First-principles data

We ran vdW-DF3-opt2 on BiCoCuIn (Pmn21) and found that its average volume per atom is 18 A^3/atom. When B2CCo2Y (I4/mmm) is calculated with DFT (PBEsol), the average volume per atom is 10 A^3/atom. We ran PET-MAD-S 1.6 (machine-learned potential) on CaGe2Zn3 (C2/m) and found that its average volume per atom is 19 A^3/atom. We ran DFT (PBEsol) on Pb5Se2Te3 (R-3m) (remark: doubtful: it relaxed to a cell whose proportions differ from the given one's by over 8%) and found that its average volume per atom is 31 A^3/atom. When Br3ClCs2Yb (Immm) is calculated with PET-OMat-S (machine-learned potential), the average volume per atom is 39 A^3/atom. When LaRhPtAl2 (P4/nmm) is calculated with DFT (PBEsol), the average volume per atom is 19 A^3/atom. When Ag2Pd5 (C2/c) is calculated with r2SCAN meta-GGA, the average volume per atom is 16 A^3/atom. When ordered Cd0.4Hg0.2Zn0.4S (Cm) is calculated with r2SCAN+D3(BJ)-ATM, the average volume per atom is 23 A^3/atom.